Calculated properties

BaBi2Al4O12 (space group I4/m) | r2SCAN | bulk modulus B 145 GPa
trigonal Cs2 Ge2 O7 Sn2 (space group P-3m1) | r2SCAN | enthalpy of formation -1.81 eV/atom
tetragonal Fe1 Ge1 La1 N1 (space group P4/nmm) | r2SCAN | imaginary part of the dielectric constant due to interband transitions at 0.5 eV 13 | imaginary part of the dielectric constant due to interband transitions at 0.75 eV 9.1 | imaginary part of the dielectric constant due to interband transitions at 1 eV 7.6 | imaginary part of the dielectric constant due to interband transitions at 1.25 eV 7.5 | imaginary part of the dielectric constant due to interband transitions at 1.5 eV 7.9 | imaginary part of the dielectric constant due to interband transitions at 2 eV 11
monoclinic Ho2 N4 Pm1 Sm1 (space group P2/m) | r2SCAN (remark: 4f levels left out) | computed VBM–CBM gap 0.24 eV
monoclinic rubidium ozonide (space group P2$_{1}$/c) | HSE06 | computed VBM–CBM gap 3.27 eV
orthorhombic Ag2 P2 S11 Ti2 (space group Pnma) | r²SCAN+rVV10 | mean atoms-in-molecules (AIM) charge on Ag 0.51 e | mean atoms-in-molecules (AIM) charge on Ti 1.80 e | mean atoms-in-molecules (AIM) charge on P 1.57 e | mean atoms-in-molecules (AIM) charge on S -0.71 e
tetragonal Al1 Ga4 La2 Pd3 (space group P-4m2) | r2SCAN | computed VBM–CBM gap 0.00 eV
Mg2Sc3CrS8 (space group R-3m) | r2SCAN | ratio of bulk to shear moduli (K/G) 2.61 | compressional wave velocity 6.48 km s⁻¹ | shear-wave speed c$_{s}$ 3.26 km s⁻¹ | Debye-averaged speed of sound 3.66 km s⁻¹ | characteristic Debye temperature Θ 395 K | lower limit of lattice thermal conductivity 0.95 W/(m·K)
rhombohedral Ir2 Ni15 Y2 (space group R-3m) | r2SCAN | D(E$_{F}$) 0.94 per eV per atom
orthorhombic C$_{5}$H$_{6}$NO$_{3}$P (space group Pna2$_{1}$) | r²SCAN+rVV10 | mean Bader basin volume V$_{Bader}$ of C 10.7 Å³ | mean Bader basin volume V$_{Bader}$ of H 4.4 Å³ | mean Bader basin volume V$_{Bader}$ of P 3.4 Å³ | mean Bader basin volume V$_{Bader}$ of O 18.2 Å³ | mean Bader basin volume V$_{Bader}$ of N 13.6 Å³
rhombohedral Pt1 Zn16 Zr2 (space group R3m) | r2SCAN | d$_{NN}$(Zn–Zn) 2.46 Å | shortest Pt–Zn distance 2.63 Å | shortest Zr–Pt distance 2.96 Å | shortest Zr–Zn distance 2.97 Å
tetragonal Am1 Po6 Tl9 (space group I4/m) | r²SCAN+rVV10 | Tl 6p PDOS per atom integrated over occupied states 1.2 | band center ε_6p − E$_{F}$ of occupied Tl states -3.37 eV | Po 6p PDOS per atom integrated over occupied states 4.2 | band center ε_6p − E$_{F}$ of occupied Po states -1.69 eV
rhombohedral Ga4 Pd1 Pt2 Sr1 (space group R-3m) | r2SCAN | plasma frequency 5.07 eV | root-mean-square Fermi velocity 7.87 ×10⁵ m/s | ρ·λ 16.5 ×10⁻¹⁶ Ω m² | ħω_p,min 2.38 eV | largest principal plasma frequency 5.97 eV | best-axis ρλ 12.2 ×10⁻¹⁶ Ω m²
tetragonal Ge3 Ir4 Ta1 Y2 (space group P-4m2) | r2SCAN | single-crystal elastic constant C11 230 GPa | single-crystal elastic constant C12 154 GPa | single-crystal elastic constant C13 146 GPa | single-crystal elastic constant C33 264 GPa | single-crystal elastic constant C44 44.9 GPa | single-crystal elastic constant C66 85.3 GPa
orthorhombic C$_{14}$H$_{10}$CdN$_{6}$Zn (space group Cccm) | r²SCAN+rVV10 | principal EFG component V$_{zz}$ at the Cd site -4.63 ×10²¹ V/m² | cadmium electric field gradient (EFG) asymmetry parameter 0.44 | principal EFG component V$_{zz}$ at the Zn site 0.95 ×10²¹ V/m² | zinc electric field gradient (EFG) asymmetry parameter 0.31 | absolute value of eQV_zz/h at the zinc nucleus 2.81 MHz | highest Zn NQR frequency 0.827 MHz
tetragonal Ba3 Br1 In1 Se4 (space group I4/mcm) | HSE06 | computed minimum direct energy gap 3.29 eV | computed band gap in the presence of spin-orbit coupling 3.06 eV
orthorhombic Ba2 Ca1 N4 W1 (space group Pbca) | r2SCAN | shortest W–N distance 1.87 Å | shortest Ca–N distance 2.41 Å | shortest Ba–N distance 2.68 Å
trigonal Br3 I4 Ta3 Te1 (space group P3m1) | HSE06 | computed VBM–CBM gap 1.44 eV
Ba2AlTaO6 (space group Fm-3m) | r2SCAN | rate of change of the band gap with pressure 8.9 meV/GPa | computed V(dE_g/dV) -1.59 eV | computed a$_{V}$ (lowest direct gap) -1.59 eV | K 178 GPa
triclinic O3 Ti1 V1 (space group P1) | r²SCAN+U shifted to the HSE06 gap | refractive index at 589 nm in a direction 21° from the b axis 2.65 | RI at 589 nm (vibration direction 22° from a) 2.61 | n (λ = 589 nm, E at 8° to c) 2.67
monoclinic Al1 Np3 O12 Rb2 (space group C2/m) | r²SCAN+U | enthalpy of formation -2.76 eV/atom
triclinic Ca2 O6 Ti1 W1 (space group P-1) | r²SCAN+U | mean atomic volume 11.7 Å3/atom
cubic Ge6 Ni7 Sc4 (space group Im-3m) | r2SCAN | 400–700 nm absorption cross section per volume of a sphere in water in the small-particle limit 17 μm²/μm³ | 700–1350 nm absorption cross section per volume of a sphere in water in the small-particle limit 4.9 μm²/μm³
monoclinic Cr1 Pu2 Rb3 Te6 (space group C2/m) | r²SCAN+rVV10 | energy above the convex hull 38 meV/atom | atomization energy per atom 3.58 eV/atom | crystallographic density D$_{x}$ 6.00 g/cm³ | DFT+SOC formation energy -1.176 eV/atom